Computed values

* CsZnAs [C2/m], (010) face, 8.3 Å slab: HSE06 hybrid DFT average nearest-neighbor distance 2.686 Å, film thickness (nucleus to nucleus) 7.768 Å, shortest interatomic distance 2.283 Å
* Nb5MoC6 [P-62m]: HSE06 hybrid DFT calculated energy gap 0.00 eV
* EuSnF7 [P21], (100) face, 11.8 Å slab: HSE06 hybrid DFT magnetic moment 0.67 μB per atom
* Ru2PdNiGe4 [Pm]: HSE06 hybrid DFT V/N 14.6 Å³/atom
* V2Mo2Ge3Si5 [Amm2], substitutional Hf impurity at the vanadium site (Hf(V)) (next to 3 Ge and 7 Si), site fraction 1/6: r2SCAN+rVV10 energy of substitution 0.44 eV
* orthorhombic Cd2SnO4, substitutional Au impurity at the Sn site (Au(Sn)), site fraction 1/4: DFT (PBEsol) (remark: doubtful) total spin magnetic moment of the cell 0.438 Bohr magnetons, highest spin magnetic moment among all atomic sites 0.159 Bohr magnetons
* Sc4Te3S9 [Cm]: DFT-LDA density of states within about 0.4 eV of the Fermi energy 0.199 states/eV per atom
* RbLi2F3 [I4/mmm], (100) face, 9.6 Å slab: r2SCAN meta-GGA calculated energy gap 6.67 eV
* Ag2Au3Sn [C2]: WC V/N 17.8 Å³/atom
* KCuTe [P-6m2], (11-20) surface, 11.0 Å film: DFT-LDA calculated energy gap 1.14 eV
* Hg2SnGeAs3P [P1]: MACE-MPA-0+D3(BJ) (machine-learned potential) bulk modulus 50 GPa
* SnGe2Si3N8 [Imm2], neutral Si vacancy (4-fold site), 28-atom cell: vdW-DF-cx (remark: doubtful: the cell, or its vacuum, may be too small for this result) calculated widest DOS gap near the Fermi level EF 1.541 eV, calculated E_LUMO − E_HOMO 0.126 eV
* L21 TmPd2Sn, (110) face, 4.7 Å slab: DFT (PBEsol) workfunction 3.07 eV
* Nb5AlSn2 [C2/c], substitutional Zr impurity at the Nb site (Zr(Nb)) (15-fold site), site fraction 1/20: HSE06 hybrid DFT (remark: doubtful: the cells may differ in a second way, such as a distortion that only some of them made, so their differences needn't come from the stated change) density of states within about 0.4 eV of the Fermi energy 0.445 states/eV per atom
* NaNiO2 [P21/c], (010) surface, 6.0 Å film: r2SCAN meta-GGA highest spin magnetic moment among all atomic sites 1.502 Bohr magnetons
* NiCu2Ru6 [Immm]: vdW-DF3-opt1 density of states within about 0.4 eV of the Fermi energy 0.877 states/eV per atom